r2SCAN+rVV10 predicts that Pb6Bi2Po2S7 (space group No. 166) has a volume of 28.2 Å³/atom.
r2SCAN meta-GGA predicts that FeNiPt (space group Cm) has a nearest neighbours (Fe–Pt) of 2.56 Å, a nearest neighbours (Fe–Ni) of 2.58 Å and a nearest neighbours (Ni–Pt) of 2.58 Å.
r2SCAN meta-GGA predicts that TiW2Si6 (space group No. 21) has an elastic constant (C44) of 158 GPa, an elastic constant (C55) of 156 GPa and an elastic constant (C66) of 162 GPa.
r2SCAN meta-GGA predicts that Au5Zn7 (space group No. 12) has an interband ε2 (0.5 eV) of 99, an interband ε2 (0.75 eV) of 80, an interband ε2 (1 eV) of 53, an interband ε2 (1.25 eV) of 32, an interband ε2 (1.5 eV) of 23 and an interband ε2 (2 eV) of 15.
r2SCAN meta-GGA predicts that Ba12SrAu6 (space group No. 204) has a nearest neighbours (Au–Au) of 2.96 Å, a nearest neighbours (Ba–Au) of 3.24 Å and a nearest neighbours (Ba–Sr) of 4.46 Å.
r2SCAN meta-GGA predicts that TiMnAl2 (space group No. 123) has a unscreened plasma energy of free electrons of 4.87 eV, a least unscreened plasma energy over polarisations of 4.71 eV, a lowest plasmon of 16.68 eV, a plasmonic quality −ε1/ε2 at 633 nm of 0.06, a sunlight absorbed by an opaque piece of 43 % and a daylight through a 10 nm film of 30 %.
r2SCAN meta-GGA predicts that MnPt9Ga2 (space group No. 123) has a magnetisation of 0.30 T and a spin polarisation at Fermi level of 19 %.
r2SCAN meta-GGA predicts that Zr5ZnSb3 (space group No. 193) has a quadrupole coupling size (Sb) of 74.6 MHz and a highest NQR line (Sb) of 20.4 MHz.
r2SCAN meta-GGA predicts that SrGa2Al2 (space group No. 139) has a formation energy of -0.43 eV/atom.
HSE06 hybrid DFT gives GdAlH6 (space group No. 166) a theoretical least direct gap of 3.36 eV.
r2SCAN+U predicts that NiCO3 (space group Pna21) has a nearest neighbours (C–O) of 1.28 Å and a nearest neighbours (Ni–O) of 2.02 Å.
HSE06 hybrid DFT predicts that Ba2VO4 (space group No. 14) has a theoretical least direct gap of 2.61 eV.
r2SCAN meta-GGA predicts that BaMgAuGa2 (space group No. 44) has a mean Bader charge (Ba) of 1.24 e, a mean Bader charge (Mg) of 1.46 e, a mean Bader charge (Au) of -1.51 e and a mean Bader charge (Ga) of -0.60 e.
r2SCAN meta-GGA gives LaEuCuS3 (space group No. 62) an energy above hull of 0.0 meV/atom, a cohesive energy of 5.12 eV/atom and a density of 5.71 g/cm³.
r2SCAN+U+rVV10 predicts that Rb2MnSnI6 (space group No. 148) has a formation energy of -1.07 eV/atom.
HSE06 hybrid DFT gives KFe2PdCl8 (space group No. 12) a theoretical least direct gap of 1.70 eV.
r2SCAN meta-GGA gives BaPd4As6 (space group C2/c) a formation energy of -0.60 eV/atom.
r2SCAN meta-GGA predicts that AcCuO3 (space group No. 221) has a reflectance (450 nm) of 33 %, a reflectance (550 nm) of 38 %, a reflectance (633 nm) of 50 % and a reflectance (650 nm) of 52 %.
r2SCAN meta-GGA predicts that MnRuIrGa (space group F-43m) has a bulk modulus of 232 GPa.
r2SCAN meta-GGA predicts that LaY(PO4)2 (space group No. 164) has a field gradient Vzz (La) of -19.9 ×10²¹ V/m², a field gradient's asymmetry (La) of 0.00, a quadrupole coupling size (La) of 99.3 MHz, a highest NQR line (La) of 21.3 MHz, a field gradient Vzz (Y) of -12.6 ×10²¹ V/m² and a field gradient's asymmetry (Y) of 0.00.
r2SCAN shifted to the HSE06 gap gives Ag2TeSeS2 (space group No. 9) a theoretical onset above band gap of 0.22 eV, an onset of direct absorption at 10 per μm of 2.38 eV, a direct absorption at 589 nm of 1.3 per μm and an efficiency of an ideal solar cell 0.5 μm thick by direct absorption of 21.0 %.
r2SCAN meta-GGA gives CaCu6O8 (space group No. 225) an electrons per atom (filled shells, Cu 3d) of 9.2, a band centre from the Fermi level (filled shells, Cu 3d) of -3.28 eV, an electrons per atom (filled shells, O 2p) of 5.1 and a band centre from the Fermi level (filled shells, O 2p) of -3.93 eV.
HSE06 hybrid DFT predicts that C14H12Cl2OS (space group No. 1) has a theoretical least direct gap of 4.55 eV and a theoretical band gap with spin-orbit coupling of 4.52 eV.
r2SCAN + spin-orbit coupling predicts that CdSeF6 (space group No. 148) has a valence spin splitting of 0.00 meV, a valence spin splitting coefficient α of 0.00 eV Å, a conduction spin splitting of 0.00 meV and a conduction spin splitting coefficient α of 0.00 eV Å.